Computed values

The (100) surface of tetragonal BaNiAuP in P4/nmm (7.7 Å film) was studied in HISS, where its electronic density of states near the Fermi level (within about 0.2 eV) equals 0.449 states/eV per atom.
Within DFT (LDA), the (010) surface of monoclinic Ba$_2$AgCu in P2$_1$/m (6.9 Å film) is found to have an electronic density of states near the Fermi level (within about 0.2 eV) of 0.604 states/eV per atom.
rhombohedral PdNiCu$_2$ in R$\bar{3}$m was studied in DFT-HSE06, where its electronic density of states near the Fermi level (within about 0.2 eV) equals 0.257 states/eV per atom, its spin polarisation near the Fermi level equals -3.43 % and its highest spin magnetic moment among all atomic sites equals 1.141 μB.
The (10$\bar{1}$0) surface of kotulskite (PdTe) in P6$_3$/mmc (14.4 Å film) was studied in DFT-PBEsol, where its electronic density of states near the Fermi level (within about 0.2 eV) equals 0.492 states/eV per atom.
Within HISS, the (100) surface of tetragonal Ir$_5$Rh$_4$ in I4/mmm (16.1 Å film) is found to have an electronic density of states near the Fermi level (within about 0.2 eV) of 0.755 states/eV per atom.
Within DFT-PBEsol, hexagonal V$_4$InAlC$_2$ in P$\bar{6}$m2 is found to have an electronic density of states near the Fermi level (within about 0.2 eV) of 0.593 states/eV per atom, a Hill-averaged shear modulus G$_H$ of 127.6 GPa, a VRH Young's modulus of 308.6 GPa, an elastic tensor component C$_{11}$ of 345.9 GPa, an elastic tensor component C$_{12}$ of 78.66 GPa and an elastic tensor component C$_{13}$ of 107.7 GPa.
The (110) surface of tetragonal Ag$_3$CuAl$_3$ in I4mm (8.4 Å film) was studied in DFT-PBEsol, where its electronic density of states near the Fermi level (within about 0.2 eV) equals 0.302 states/eV per atom.
The (110) surface of NiAl5 in P4/mmm (3.9 Å film) was studied in HLE17 (remark: doubtful), where its electronic density of states near the Fermi level (within about 0.2 eV) equals 0.385 states/eV per atom.